ωB97M-V/C-PCM//B3LYP-D4 run on aqueous Si-H bond oxidation of an edge Si(OH)-H on a Si₁₀ cluster model of H-terminated Si(100), by H2O2 (with HCl), stepwise oxidation mechanism, with 3 additional explicit waters, etchant as a preformed complex at 1 M (remark: this method missed its lab check) finished: Gibbs free energy barrier at 25 °C (largest rise from the reactants or any preceding minimum) = 109.4 kJ mol⁻¹, log10 of the reaction rate per bond in 1/s from the Eyring equation at 25 °C with the preassociated etchant complex at 1 M = -6.4
r²SCAN+rVV10 run on hydroxylated (101) surface of α-cristobalite SiO2, 4.9 OH nm⁻², all single silanols, reaction O-Fe(C5H5)* + O3 → O-Fe(C5H5O3)* (oxidant's insertion; following O-H* + FeCp2 → O-Fe(C5H5)* + CpH; the grafted Fe is bonded to one O and one OH of the surface), cell cross-section 1.63 nm² parallel to the surface finished: TS bond distance C-O, shorter of the two bonds formed in the reaction = 1.46 Å, distance between C and O at the transition state, the longer of two bonds the reaction forms = 2.12 Å, lower bound on the magnitude of the imaginary frequency at the transition state = 332 1/cm
r²SCAN + T-matrix and Boltzmann transport run on beta-Si3N4, Pb_{Si}, neutral defects, 1 × 10²⁰ cm⁻³, directionally averaged (remark: this method missed its lab check; this method makes the pure crystal's conductivity far too high; a defect's relative effect may be much too large) finished: relative reduction in κ_ph (300 K) = 74 %
ωB97M-V//ωB97X-D3(BJ) run on the gas-phase dissociation Hf(NMe2)3(NSi2H6) → Hf(NMe2)2(NSi2H6) + NMe2 (remark: not checked against measurements) finished: BDE(0 K) = 4.19 eV
r²SCAN + one-dimensional multiphonon theory with HSE06 coupling run on monoclinic HfO2 in P21/c, Ba on Hf's site next to a vacancy of O, on the O site with 3 Hf neighbours at a mean 2.08 Å, net spin 1 μB at charge +1 and 0 μB at charge 0 (remark: one charge is never the lowest (negative U); the host also self-traps holes; from an extrapolated curve; such values missed their lab check badly, and real capture can be far faster) finished: direct MPE hole capture cross section at 300 K (initial charge 0) = 8.3e-16 cm²
HSE06 on r²SCAN geometries run on amorphous In-Zn oxide (In:Zn = 1:1), Zn atom (bonded to 5 O at 1.99 to 2.36 Å), defect-free, quenched sample 5 (remark: such values missed their lab check; a learned potential made the glass) finished: ⁶⁷Zn quadrupole coupling constant (C_Q) = 20.7 MHz
r²SCAN+rVV10//rev-vdW-DF2 run on reaction (MeCp)* → cyclo[C(CH2)CHCHCHCH]* + H* on Si-terminated HfSi(210) (axes b < c < a) (remark: not checked against measurements) finished: reaction energy E_rxn, non-interacting separate adsorbates = 0.28 eV
r2SCAN run on O vacancy with added 2 H near the interface of La-doped HfO2/SiO2 on Si(001), at 0.2 Å from interface 2 into a-HfO2 (first SiO2/a-HfO2 interface) (remark: one site in one model; one charge is only metastable; the same calculation in HSE06 missed its lab check) finished: +2/+1 trap level above the silicon valence band edge = 1.76 eV, +1/0 trap level above the silicon valence band edge = -0.58 eV
PBEsol run on adsorbate-free Si(100) with tilted dimers in a p(2×2) arrangement, band of the Hf-N stretch of N bonded to two C and Hf (mixed with the rock of CH3 bonded to C; 2 modes per cell) at the reacting site after the step Hf(NEtMe)4 → Hf(NEtMe)3* + NEtMe*, cell covering 1.2 square nanometres (remark: not checked against measurements; the product may have lower forms) finished: per-cell infrared absorption intensity for light polarized normal to the surface = 6.1 km/mol
r2SCAN run on single N atom inserted into amorphous W36Si14N50, in one cell, at the most stable site, with nearby atoms Si 1.77, W 2.09, W 2.29, W 2.32 Å away (remark: a learned potential made the glass) finished: Bader effective charge of N = -1.74 e, est. partial vol. of N = -0.2 Å³, largest displacement of any host atom (here Si) = 1.11 Å
LAK with a full core hole on r²SCAN geometries run on amorphous In-Zn oxide (In:Zn = 5:1), O atom (neighbours In at 2.09 Å (which has 6 O), In at 2.11 Å (6 O), In at 2.19 Å (5 O); 3.45 Å from the defect) at an O vacancy (charge 0; the missing O was bonded to 4 In; nearest metals In at 2.1 Å, In at 2.2 Å, In at 2.6 Å, In at 2.7 Å and Zn at 3.3 Å), 1 eV broadening, energy scale calibrated to ZnO's measured peak (remark: such values missed their lab check; a learned potential made the glass; the structure isn't a minimum in HSE06) finished: onset energy of the oxygen K-edge NEXAFS spectrum at the 0.25 Mb level = 530.43 eV, O K-edge XAS centroid (528–548 eV) = 538.21 eV, energy of the 1st of 2 peaks in the oxygen K-edge X-ray absorption spectrum = 532.6 eV, O K-edge absorption peak energy (2nd of 2 peaks) = 539.5 eV
DD-PBE0 on HSE06 geometries run on monoclinic ZrO2, Cl_{O}–Sc_{Zr} center, charge +1, spin 1/2, on the O site with 3 Zr at a mean 2.09 Å, about C1 symmetry, nucleus: Cl with 3 O at 2.40 to 2.73 Å, 1 Sc at 2.41 Å and 3 Zr at 2.54 to 3.09 Å, part of the defect, 2.4 Å from the atom with the most spin (remark: this charge is never the stable one) finished: net unpaired spin inside the atomic Voronoi polyhedron = 0.125 electrons
RPBE//rev-vdW-DF2 run on reaction MoH2Cp2* → MoH2(cyclo[CCHCHCHCH])(Cp)* + H* on Mo(321) precovered with 1.8 (Cp) per nm², 1.67 nm² of surface per periodic cell finished: E_TS(covered) − E_TS(clean), both relative to the gas phase = 1.91 eV
r²SCAN-D4//ωB97X-D3(BJ) run on gas-phase ligand exchange MoO2(acac)2 + Al(CH3)2Cl → MoO2(acac)Cl + Al(acac)(CH3)2, acac: acetylacetonate (remark: not checked against measurements) finished: ΔH‡(298 K) relative to separated reactants on the singlet surface = -68.5 kJ mol⁻¹
r²SCAN+rVV10 run on amorphous Ta2O5 with 4.7 OH per nm², reaction O-H* + O-Zr(C5H5)(NMe2)2* → (O)2Zr(C5H5)(NMe2)* + HNMe2 (later ligand exchange; following O-H* + ZrCp(NMe2)3 → O-Zr(C5H5)(NMe2)2* + HNMe2; the grafted Zr is bonded to one O of the surface; one surface proton has also moved), 1.27 nm² cell (remark: this method missed its lab check on barriers; a higher saddle may lie on the way; one patch of a glass that a learned potential made; the forward barrier counts from a state in which a bond has already changed; the saddle covers only a later part of the step; the saddle covers only part of the step; the saddle may be that of another motion; the starting surface has a lower form) finished: reverse barrier from the adsorbed products = 0.77 eV
r2SCAN run on O-enriched TiN(001)/monoclinic ZrO2(010)/TiN(001) heterostructure (O excess of 5.5 nm⁻²), N atom (bonded to 1 N at 1.34 Å and 3 Ti at 2.03 to 2.08 Å; 2.5 Å from the defect's centre; 0.4 Å into the electrode from the electrode's outer plane) at interstitial F (2.4 Å into the electrode from the electrode's outer plane) in a stack (remark: one small model of the interface; includes a wider rearrangement of the stack; atoms move off their sites) finished: Bader charge on N in the ground state = -0.85 e
DD-RSH-CAM run on cubic Al3InP4 in P-43m, #215, Sn_{P}, chemically ordered alloy (remark: this method missed its lab check) finished: lowest stable defect charge state = -1 e
LDA run on t-phase ZrO2 (space group P42/nmc) with 6.25 cation% Sn, polar-phase (001) in-plane lattice, ε_∥ = 0%, this phase in its lowest-energy epitaxial orientation, single quasirandom Zr30Sn2O64 supercell (remark: not checked against measurements) finished: min(a_pc, b_pc, c_pc) = 5.014 Å, middle pseudocubic lattice parameter = 5.027 Å, longest edge of the pseudocubic cell = 5.217 Å
rev-vdW-DF2 run on HCN adsorbed on Al/Cu-terminated η2-CuAl(001) (axes b < c < a) (remark: this method missed its lab check on binding energies) finished: harmonic free energy of adsorption at 10 Pa and 200 °C = -0.19 eV, harmonic free energy of adsorption at 10 Pa and 300 °C = 0.06 eV, harmonic free energy of adsorption at 10 Pa and 400 °C = 0.30 eV
r²SCAN+rVV10//rev-vdW-DF2 run on Al–CH3CH(CH2)CH3 bond scission in adsorbed Al(CH3CH(CH2)CH3)2(EtCp) giving Al(CH3CH(CH2)CH3)(EtCp)* + CH3CH(CH2)CH3* on NiAl(100) with Al termination (remark: the same calculation in rev-vdW-DF2 missed its lab check; no saddle was found on the path) finished: E_max of the proposed path vs. gas-phase reactant = -2.90 eV
r²SCAN on HSE06 geometries run on beta-Ga2O3 in C2/m, #12, Os_{Ga}, charge +2, spin 3/2, on the Ga site with 6 O at a mean 2.00 Å, about Cs symmetry, nucleus: Ga with 4 O at 1.82 to 1.92 Å, 3.39 Å from the atom with the most spin (remark: the isotropic part lacks core polarization; in a test radical the isotropic part was over 25% off the all-electron value) finished: isotropic hyperfine parameter a(⁶⁹Ga) = 11.8 MHz, ⁶⁹Ga anisotropic hyperfine parameter b (A∥ = a + 2b) = 1.33 MHz
PBEsol on rescaled r²SCAN geometries run on cubic Ag in Fm-3m, #225, one nitrogen atom captured by a single vacancy, N coordination: 5 Ag, incl. E_f(vacancy), N source: NH3, H2 released (remark: not checked against measurements; a site further from the vacancy may bind it more) finished: solution energy without ZPE correction = 4.96 eV, solution energy including r2SCAN zero-point energy = 4.51 eV
r²SCAN+rVV10//rev-vdW-DF2 run on reaction (Cp)* → CHCHCHCHCH* on Al-terminated Ni2Al3(10-11) (remark: not checked against measurements) finished: reaction energy E_rxn, non-interacting separate adsorbates = 0.08 eV
HSE06 run on O interstitial near the amorphous HfO2/amorphous Al2O3 interface, layer: amorphous Al2O3, distance from interface 1: 4.9 Å, bonded atoms: 2 Al + 1 O (charge 0), 3 Al (charge -2) (remark: one site in one model; a metastable level; the defect moves or rebonds away from this site; not converged with the cell's size; its depth differs with its charge; this method missed its lab check; includes rebonding) finished: configuration coordinate displacement ΔQ for the 0/-1 transition = 15.9 amu^½ Å